We ran r2SCAN on FeRbTe2 in C2/c and found that its mean local plus induced spin moment per Fe atom is 4.03 μ_B.
When Ag6HfF12 in R-3 is calculated with r2SCAN (remark: metallic, and in good metals electrons carry most of the heat), the Pugh's ratio B/G is 6.11, the speed of sound (longitudinal) is 3.48 km/s, the transverse speed of sound is 1.28 km/s, the average sound velocity is 1.45 km/s, the characteristic Debye temperature Θ is 174 K and the minimum phonon thermal conductivity is 0.55 W/m·K.
We ran r²SCAN+U on Co2(PO4)Cl in C2/c and found that its shear modulus G is 39.8 GPa, its Young's modulus is 106 GPa, its lateral contraction ratio ν is 0.33, its crystallographic density Dx is 3.94 g/cm³, its bulk modulus is 99.4 GPa and its universal elastic anisotropy (AU) is 0.23. In experiments on Co2(PO4)Cl (C2/c), the density is 3.92 g/cm³ (single crystal).
We ran r2SCAN on Ca3Ni2Ga3 in Cmcm and found that its spectral width of the indefinite-permittivity range is 0.00 eV and its mean imaginary part of the interband dielectric function from 800 to 2500 nm is 42.
When Np2MnTl3Te6 in C2/m is calculated with r²SCAN+rVV10, the volume is 33.5 A^3/atom.
When C12H16S2 in Pc is calculated with r²SCAN+rVV10, the hole effective mass at 14° from the c* axis is 3.4 m_0 and the hole band mass in a direction inclined at 14° to [100] is 9.4 m_0.
When Cu5RuSc6 in Cmmm is calculated with r2SCAN, the Sc 3d PDOS at EF (states/eV/Sc atom) is 0.80, the Ru 4d PDOS at EF (states/eV/Ru atom) is 0.35 and the Cu 3d PDOS at EF (states/eV/Cu atom) is 0.13.
When Y3RuO6 in R-3 is calculated with r2SCAN, the mean Bader atomic volume of yttrium is 12.3 Å^3, the mean Bader atomic volume of ruthenium is 12.7 Å^3 and the mean Bader atomic volume of oxygen is 13.4 Å^3.